Computed values

According to CHGNet 0.3.0 (machine-learned potential), Ni5Mn4 (I4/mmm) (-1.5% biaxial strain in the (001) plane) (remark: not the ground state) has an energy difference ΔE with respect to the unstrained lattice of 1.936 meV atom⁻¹ and a half-trace of the in-plane stress tensor (compression negative) of -1.742 GPa.
According to r2SCAN+rVV10, Ge4Sb2S7 (R-3m) (-1% uniaxial strain along [1-100]) has an energy difference ΔE with respect to the unstrained lattice of 0.683 meV atom⁻¹ and a σ (uniaxial, tension positive) of -0.989 GPa.
At the MACE-MPA-0 (machine-learned potential) level, CdHg3STe3 (Amm2) (-1% biaxial strain in the (001) plane) shows an energy difference ΔE with respect to the unstrained lattice of 0.803 meV atom⁻¹ and a half-trace of the in-plane stress tensor (compression negative) of -0.376 GPa.
According to DFT (r2SCAN), Hg5SSeTe3 (R3m) (-0.8% biaxial strain in the (0001) plane) has an energy difference ΔE with respect to the unstrained lattice of 1.001 meV atom⁻¹ and a half-trace of the in-plane stress tensor (compression negative) of -0.597 GPa.
At the DFT (r2SCAN) level, Al3Cu6NbTi2 (P4/mmm) (-1.5% biaxial strain in the (001) plane, other dimensions held) (remark: doubtful) shows an energy difference ΔE with respect to the unstrained lattice of 6.523 meV atom⁻¹ and a half-trace of the in-plane stress tensor (compression negative) of -5.228 GPa.
At the PET-OMat-S (machine-learned potential) level, Pb3Ti5 (P63/mcm) (+1.2% uniaxial strain along [0001]) shows an energy difference ΔE with respect to the unstrained lattice of 1.343 meV atom⁻¹ and a σ (uniaxial, tension positive) of 1.810 GPa.
At the DFT (r2SCAN) level, Co5CuTi6 (Cmmm) (+1% biaxial strain in the (100) plane) (remark: doubtful) shows an energy difference ΔE with respect to the unstrained lattice of 2.398 meV atom⁻¹ and a half-trace of the in-plane stress tensor (compression negative) of 2.815 GPa.
According to PET-MAD-S 1.6 (machine-learned potential), Au2SnSb (P4/mmm) (+0.8% uniaxial strain along [110]) has an energy difference ΔE with respect to the unstrained lattice of 0.458 meV atom⁻¹ and a σ (uniaxial, tension positive) of 0.829 GPa.
According to MACE-MPA-0 (machine-learned potential), 87R-SiC (+1.5% uniaxial strain along [1-100], other dimensions held) has an energy difference ΔE with respect to the unstrained lattice of 3.324 meV atom⁻¹ and a σ (uniaxial, tension positive) of 6.701 GPa.
According to DFT (PBEsol), Zn2MgO3 (P3m1) (+1.2% uniaxial strain along [11-20]) has an energy difference ΔE with respect to the unstrained lattice of 0.655 meV atom⁻¹ and a σ (uniaxial, tension positive) of 1.407 GPa.
According to PET-OMat-S (machine-learned potential), Hf2OCl5 (I4/mmm) (-1% biaxial strain in the (001) plane) has an energy difference ΔE with respect to the unstrained lattice of 2.391 meV atom⁻¹ and a half-trace of the in-plane stress tensor (compression negative) of -1.453 GPa.
According to DFT (r2SCAN), Li2Ti7Nb6O30 (P3) (-4.5% uniaxial strain along [1-100]) has an energy difference ΔE with respect to the unstrained lattice of 12.28 meV atom⁻¹ and a σ (uniaxial, tension positive) of -7.541 GPa.
At the PET-MAD-S 1.6 (machine-learned potential) level, monoclinic TaBiBa2O6 (+2% uniaxial strain along [100], other dimensions held) shows an energy difference ΔE with respect to the unstrained lattice of 4.122 meV atom⁻¹ and a σ (uniaxial, tension positive) of 4.102 GPa.
At the rev-vdW-DF2 level, PtSn2Te6 (P-3m1) (-3.6% biaxial strain in the (10-10) plane) (remark: doubtful) shows an energy difference ΔE with respect to the unstrained lattice of 17.05 meV atom⁻¹.
At the DFT (r2SCAN) level, scheelite HfGeO4 (+2.4% biaxial strain in the (110) plane) (remark: doubtful: two programs disagree under PBEsol) shows an energy difference ΔE with respect to the unstrained lattice of 13.09 meV atom⁻¹.
At the DFT (r2SCAN) level, SiGe7 (P-4m2) (+1.5% uniaxial strain along [001]) shows an energy difference ΔE with respect to the unstrained lattice of 1.569 meV atom⁻¹ and a σ (uniaxial, tension positive) of 1.728 GPa.
At the DFT (PBEsol) level, HfFe2B2 (I4/mmm) (+1.5% biaxial strain in the (001) plane) (remark: doubtful) shows an energy difference ΔE with respect to the unstrained lattice of 7.327 meV atom⁻¹.
At the DFT (r2SCAN) level, SnIn2S (I-42d) (+3% biaxial strain in the (001) plane) shows an energy difference ΔE with respect to the unstrained lattice of 8.451 meV atom⁻¹ and a half-trace of the in-plane stress tensor (compression negative) of 1.440 GPa.
According to SG4, SiSn (P-3m1) (+2% uniaxial strain along [11-20], other dimensions held) has an energy difference ΔE with respect to the unstrained lattice of 3.701 meV atom⁻¹ and a σ (uniaxial, tension positive) of 2.133 GPa.
At the MACE-MPA-0 (machine-learned potential) level, GaInSc2O6 (R3) (+1.5% uniaxial strain along [11-20]) shows an energy difference ΔE with respect to the unstrained lattice of 1.640 meV atom⁻¹ and a σ (uniaxial, tension positive) of 2.982 GPa.
According to PET-MAD-S 1.6 (machine-learned potential), V2NbTiN4 (P4/mmm) (-1% biaxial strain in the (110) plane) has an energy difference ΔE with respect to the unstrained lattice of 3.944 meV atom⁻¹ and a half-trace of the in-plane stress tensor (compression negative) of -6.880 GPa.
At the DFT (r2SCAN) level, AlGa3In4As8 (P-4m2) (-3% uniaxial strain along [110]) shows an energy difference ΔE with respect to the unstrained lattice of 4.604 meV atom⁻¹ and a σ (uniaxial, tension positive) of -1.848 GPa.
At the DFT (PBEsol) level, Bi2Ge3O9 (P63/m) (+0.5% biaxial strain in the (0001) plane) shows an energy difference ΔE with respect to the unstrained lattice of 0.136 meV atom⁻¹ and a half-trace of the in-plane stress tensor (compression negative) of 0.511 GPa.
At the PET-OMAD-S (machine-learned potential) level, pyrochlore Pt2Lu2O7 (-1.2% biaxial strain in the (111) plane) shows an energy difference ΔE with respect to the unstrained lattice of 3.643 meV atom⁻¹ and a half-trace of the in-plane stress tensor (compression negative) of -4.452 GPa.